{"compound": "Li₂GeO₃", "space_group": "Cmc2₁, #36", "system": "substitutional Cl impurity at the O site (ClO) (4-fold site), substituted fraction x = 1/18", "method": "r2SCAN+D3(BJ)", "net spin moment of the cell [μB]": 1, "largest spin moment on one atom [μB]": 0.152}
{"compound": "KBBF (KBe2BO3F2)", "space_group": "R32", "system": "neutral Be vacancy, 36-atom cell", "method": "revPBE", "net spin moment of the cell [μB]": 2, "largest spin moment on one atom [μB]": 0.254}
{"compound": "rhombohedral BiFeO₃", "space_group": "R3c, #161", "system": "substitutional Co impurity at the Fe site (CoFe), substituted fraction x = 1/6", "method": "vdW-DF-cx", "net spin moment of the cell [μB]": 1, "largest spin moment on one atom [μB]": 3.722}
{"compound": "ordered Ga₀.₅Al₁.₅BN₃", "space_group": "P31m, #157", "system": "neutral missing B atom (VB), periodic cell with 36 atoms", "method": "PBE+D3(BJ)", "net spin moment of the cell [μB]": 3, "largest spin moment on one atom [μB]": 0.237}
{"compound": "elpasolite Rb2NaFeF6", "system": "potassium at the rubidium position, 1/8 substitution", "method": "DFT (PBE)", "net spin moment of the cell [μB]": 20, "largest spin moment on one atom [μB]": 4.152}
{"compound": "PbCdBr₄", "space_group": "P2/m, #10", "system": "neutral missing Cd atom (VCd), periodic cell with 24 atoms", "method": "DFT (LDA)", "remark": "doubtful: the moment doesn't fit the electron count, so bands are partly filled on this k-mesh", "net spin moment of the cell [μB]": 1.11, "largest spin moment on one atom [μB]": 0.087}
{"compound": "GeSi5N8", "space_group": "Pm", "system": "In substituting for Si (site 4 of 5), 1 in 10", "method": "DFT (LDA)", "remark": "doubtful: the moment doesn't fit the electron count, so bands are partly filled on this k-mesh", "net spin moment of the cell [μB]": 0.665, "largest spin moment on one atom [μB]": 0.208}
{"compound": "ordered Mg₀.₅Zn₀.₅S₀.₅Se₀.₅", "space_group": "P3m1, #156", "system": "substitutional Fe impurity at the Zn site (FeZn) (site 3 of 4), 8.33% Fe-doped", "method": "DFT (PBE)", "net spin moment of the cell [μB]": 4, "largest spin moment on one atom [μB]": 3.282}
{"compound": "ordered Hf₀.₅Zr₀.₅Se₂", "space_group": "P3̄m1, #164", "system": "substitutional Cl impurity at the Se site (ClSe) (site 4 of 4), substituted fraction x = 1/24", "method": "PBE+D3(BJ)", "remark": "doubtful", "net spin moment of the cell [μB]": 0.390, "largest spin moment on one atom [μB]": 0.071}
{"compound": "Zn₃Ta₂O₈", "space_group": "C2/c, #15", "system": "neutral Ta on the Zn site (TaZn) (site 1 of 2), periodic cell with 26 atoms", "method": "DFT (PBEsol)", "remark": "doubtful: the moment doesn't fit the electron count, so bands are partly filled on this k-mesh", "net spin moment of the cell [μB]": 0.545, "largest spin moment on one atom [μB]": 0.195}
{"compound": "Na2SeO4", "space_group": "Fddd", "system": "neutral Se vacancy, 28-atom cell", "method": "DFT (PBEsol)", "net spin moment of the cell [μB]": 6, "largest spin moment on one atom [μB]": 1.226}
{"compound": "alpha-cristobalite-like CO2", "space_group": "P41212", "system": "B substituting for C, 12.5% B", "method": "DFT (PBE)", "remark": "doubtful: the moment doesn't fit the electron count, so bands are partly filled on this k-mesh", "net spin moment of the cell [μB]": 0.660, "largest spin moment on one atom [μB]": 0.055}